Computed values

Task: estimate the r²SCAN result for tetragonal Y₅In₃ (space group #140).
Answer: spin polarisation of the current, negative for the minority spin 12 %, lowest plasma frequency of any direction 1.40 eV, highest plasma frequency of any direction 2.98 eV, resistivity times mean free path 39.5 10⁻¹⁶ Ω m², resistivity times mean free path, along the best axis 22.1 10⁻¹⁶ Ω m² and resistivity times mean free path, along the worst axis 65.3 10⁻¹⁶ Ω m²

Task: estimate the r²SCAN result for LiPd2Si (space group Fm-3m).
Answer: spin polarisation of the current, negative for the minority spin 0.0 %, lowest plasma frequency of any direction 7.73 eV, highest plasma frequency of any direction 7.73 eV, resistivity times mean free path 7.4 10⁻¹⁶ Ω m², resistivity times mean free path, along the best axis 7.4 10⁻¹⁶ Ω m² and resistivity times mean free path, along the worst axis 7.4 10⁻¹⁶ Ω m²